Computed values

BF<sub>3</sub> on a fluorinated monoclinic HfO<sub>2</sub>(001) slab with 7.6 F in bridging sites per nm², non-dissociative adsorption, θ = 0.95 nm⁻² by r2SCAN+rVV10 (remark: one of several forms of this termination; the surface is metastable, as it has a lower form) -> shortest interfacial F-Hf bond, adsorbate F to substrate Hf 2.22 Å, shortest interfacial B-O bond, adsorbate B to substrate O 1.47 Å, largest adsorption-induced change in B-F bond length 0.161 Å
clean Si(001)-2×1, reaction SiH3Cl(g) → SiH2Cl* + H* (dissociative adsorption) at neighbouring atoms of two dimers in one row (bare Ge and bare Ge), 2.36 nm² cell by RPBE//r2SCAN+rVV10 (remark: not checked against measurements) -> reactant adsorption energy (negative if bound) 0.23 eV
monoclinic arsenic triselenide (P2<sub>1</sub>/c, no. 14), magnesium in an interstitial position (Mg<sub>i</sub>), using elemental reference phases for the atomic chemical potentials by HSE06 (remark: not converged with the cell's size; a lower state may be missing; not checked against measurements) -> formation energy E<sub>f</sub> of the defect with charge 0 for a Fermi level at the top of the valence band -0.21 eV
Sc-doped wurtzite AlN (16.7% of cations replaced), dopants in full columns along [0001], unstrained Al<sub>40</sub>Sc<sub>8</sub>N<sub>48</sub> supercell by r2SCAN+rVV10 -> average Bader charge of Al 2.50 e, average Bader charge of Sc 1.90 e, average Bader charge of N -2.40 e
zirconium nitride (ZrN) (Fm-3m, no. 225) by RPBE on rescaled r2SCAN geometries (remark: not checked against measurements) -> bulk Sharvin conductance per unit area in the [110] direction at room temperature 1.11 ×10¹⁵ S/m²
MoI adsorbed on N-precovered Mo(110) with 10.7 N atoms per nm², in-plane cell area 1.12 nm² by rev-vdW-DF2 (remark: the layer rearranges into a lower form than its reference) -> adsorbate net charge from Bader charge analysis 1.38 e, adsorption-induced work function shift Δφ -0.62 eV, highest adsorbate normal-mode frequency (harmonic approximation) 337 cm^-1
gaseous BBrI, name: bromoiodoboron by ωB97X-D3(BJ) -> harmonic normal-mode frequency no. 1 of 3 counted from the lowest 146 cm^-1, harmonic normal-mode frequency no. 2 of 3 counted from the lowest 513 cm^-1, harmonic normal-mode frequency no. 3 of 3 counted from the lowest 843 cm^-1
CH<sub>3</sub>C(ads) → CH<sub>3</sub>(ads) + C(ads) on Al-terminated Al<sub>3</sub>Ta(110) by r2SCAN+rVV10//rev-vdW-DF2 (remark: the same calculation in rev-vdW-DF2 missed its lab check) -> activation energy from the adsorbed reactant 2.05 eV
freestanding (100)-oriented HfO<sub>2</sub> thin film 6 cation layers thick, cut from the ferroelectric orthorhombic Pca2_1 phase, polar axis c, 1×2 cell, bare, doped with 1 Ti for Hf per 51 Å² cell, dopants in the second cation layer by one-shot HSE06 on r2SCAN+rVV10 orbitals and geometries (remark: the same calculation in r2SCAN+rVV10 missed its lab check; the doped film is only metastable with the dopants in the middle) -> E<sub>seg</sub> (vs. middle of the film, negative = favorable) -0.073 eV per Ti
a single Mo adatom on Ta(110) with Cu in a quarter of its top layer by transition-state theory on PBEsol with r2SCAN+rVV10's prefactor (remark: not checked against measurements; the added element's arrangement is assumed; the prefactor is assumed, and may be tenfold off) -> surface exchange rate per path for the adatom at 25 °C 1000 s⁻¹, surface exchange rate per path for the adatom at 100 °C 93000 s⁻¹, surface exchange rate per path for the adatom at 250 °C 1.6e+07 s⁻¹, surface exchange rate per path for the adatom at 400 °C 2.7e+08 s⁻¹
1T-rhodium ditelluride (P-3m1, no. 164), r2SCAN lattice parameters and atomic positions by LAK + Boltzmann transport with a constant mean free path (remark: the same calculation in r2SCAN missed its lab check; without dispersion, so weakly bound layers or chains may lie too far apart) -> 295 K Hall concentration (unsigned, from the mean Hall coefficient) 2.90 ×10²² cm⁻³, carrier Hall mobility normalised to a mean free path of 1 nm at 295 K 1.51 cm²/Vs
Y-doped layered hexagonal GaN (41.7% of cation sites, layers held flat), cell and ions relaxed to zero stress, single Ga<sub>28</sub>Y<sub>20</sub>N<sub>48</sub> SQS cell by r2SCAN+rVV10 (remark: not checked against measurements) -> energy relative to the wurtzite phase 178.6 meV per formula unit
amorphous In-Ga-Zn oxide (In:Ga:Zn = 2:1:3), O atom (bonded to 1 In and 3 Zn at 1.92 to 2.18 Å), defect-free, quenched sample 2 by HSE06 on r2SCAN geometries (remark: such values missed their lab check; a learned potential made the glass; the sign means little, as η is near 1) -> C_Q(¹⁷O) 3.21 MHz
silanol-terminated alpha-cristobalite SiO<sub>2</sub> (101) surface, 4.9 OH nm⁻², all single silanols, etch step (*O)SiF3 + H2O(g) → *OH + SiF3(OH)(g) (H2O breaking the last Si-O back bond; once the site has reacted with 2 HF), surface area of 1.63 nm² per cell by r2SCAN+rVV10 -> product-state length of the new O-H bond 0.97 Å
aqueous reaction Si(NHSiH<sub>3</sub>)(OSiH<sub>3</sub>)(OH)-OSiH<sub>3</sub> + H2O (Si-O bond cleavage, silicon oxynitride cluster model), neat H₂O, associative path, 3 added explicit H₂O by ωB97M-V/SMD//B3LYP-D4 (remark: this method missed its lab check) -> ΔE(IM3, adduct) relative to separated reactants 9.8 kJ/mol, electronic energy of the fourth saddle point (Si–O dissociation step) relative to the separated-reactant asymptote 12.6 kJ/mol, electronic energy change from the isolated reactants to the product complex -25.0 kJ/mol
amorphous fluorinated silicon oxide (SiOF) with 7 at.% fluorine (simulation cell Si<sub>36</sub>F<sub>8</sub>O<sub>68</sub>), one triplet O2 molecule by transition-state theory on r2SCAN+rVV10 (remark: not checked against measurements; the glass is a bond-switching model; the search can miss sites where the gas takes an electron or reacts; uncertain by an order of magnitude or more; a real film may be far more permeable; in some cells the top is approximate, as no saddle converged) -> common logarithm of the infinite-dilution permeability in mol m⁻¹ s⁻¹ Pa⁻¹ at T = 25 °C (median of 5 supercells) -20.6, common logarithm of the infinite-dilution permeability in mol m⁻¹ s⁻¹ Pa⁻¹ at T = 200 °C (median of 5 supercells) -18.5, common logarithm of the infinite-dilution permeability in mol m⁻¹ s⁻¹ Pa⁻¹ at T = 400 °C (median of 5 supercells) -17.4, common logarithm of the infinite-dilution permeability in mol m⁻¹ s⁻¹ Pa⁻¹ at T = 900 °C (median of 5 supercells) -16.1
Al adatom defect on a suspended 1T-ZrSe<sub>2</sub> monolayer by r2SCAN+rVV10 (remark: such values missed their lab check) -> (2+/1+) level relative to the valence band maximum 0.22 eV, (2+/1+) level's depth below the conduction band minimum 0.62 eV, (+2/+1) charge transition level relative to the vacuum level -5.76 eV
dissociative attachment of an electron to an isolated Al(NCO) molecule yielding NCO⁻ and atomic Al by CCSD(T)//ωB97X-D3(BJ) (remark: not checked against measurements) -> thermochemical threshold at 0 K 1.71 eV
gas-phase reaction of AlCl₃ with CH₃CH(CH₃)OH to form Al(CH₃CH(CH₃)O)Cl₂ by proton transfer and HCl elimination by PBE0-D3(BJ)//ωB97X-D3(BJ) -> ΔH of reaction at 298 K 16.0 kJ/mol
hexagonal lanthanum oxide, hydrogen–hydrogen defect pair (H<sub>i</sub>–H<sub>i</sub>), charge +2, at a 4-fold site of O, C1 but nearly Cs symmetry, local vibrational mode: the 2nd highest of 6, shared by the defect's H and H by PBEsol at r2SCAN's lattice -> harmonic wavenumber ν̃ 2843 cm^-1
twin boundary on (221) in MnP-type NiSi by PBEsol (remark: not checked against measurements; a lower structure may exist; the cut leaves faces that lie above the crystal's plain ones) -> separation energy 3.14 J/m²
amorphous Al<sub>2</sub>O<sub>3</sub> with 7.2 OH/nm², reaction [C5H7O2]* + Hf(NMe2)4 → NMe2* + [C5H7O2]Hf(NMe2)3* (Hf(NMe2)4 = tetrakis(dimethylamido)hafnium) at a full inhibitor layer of acetylacetone (enol) (bound by Hacac + OH* → C5H7O2* + H2O; 3.6 per nm²), less one molecule per cell,, A = 1.11 nm², P = 10 Pa by transition-state theory on r2SCAN+rVV10 (remark: not checked against measurements; an unconfirmed saddle; one patch of a glass that a learned potential made; the product can fall back, so it assumes a further step that takes 1 s; the slab has a lower form; with estimated vibrations) -> log10 of net reaction events per site per second at 150 °C, disregarding competing reactions -27.9, log10 of net reaction events per site per second at 250 °C, disregarding competing reactions -25.8, log10 of net reaction events per site per second at 350 °C, disregarding competing reactions -24.9
ruthenium aluminide (RuAl) (Pm-3m, no. 221), slip along [001] on the (100) plane by PBEsol on r2SCAN geometries (remark: not checked against measurements) -> unstable stacking-fault energy, relaxed only along the normal 2024 mJ/m²
Ru(0001), with a quarter layer of O in hcp hollows (2×2), surface Ru atom (bonded to 2 H and 9 Ru, and to Si of the adsorbate; 1.0 Å below the adsorbate-free surface's top heavy atom) beside reacted SiH3Cl (split into ClHSi (on O and Ru) and 2 × H (on Ru)), coverage 0.99 per nm² by PBEsol ΔSCF on r2SCAN+rVV10 geometries (remark: its lab check passed, but had no case like this; other products may be lower) -> Ru 3d5/2 core-level binding energy relative to E<sub>F</sub> (calibrated against one experimental peak) 279.76 eV, Ru 3d5/2 binding energy shift relative to the substrate peak -0.23 eV